Simulation summary

* Hf2ZrC3 (Cmcm): rev-vdW-DF2 (remark: doubtful: it includes the strain energy of another functional's geometry) energy relative to the I4/mmm order 0.357 meV/atom
* ordered PbS0.75Se0.25 (P2/c, no. 13): PBEsol0 (remark: doubtful: it includes the strain energy of another functional's geometry) energy relative to the I4/mmm order -3.382 meV/atom
* Sc3AlN4 (Cmmm): PBE (remark: doubtful: it includes the strain energy of another functional's geometry) energy relative to the I4/mmm order -18.14 meV/atom
* InSc2YN4 (Cccm, no. 66): PBEsol energy relative to the I4/mmm order -25.09 meV/atom, hole mass (harmonic mean over directions) 0.355 m_e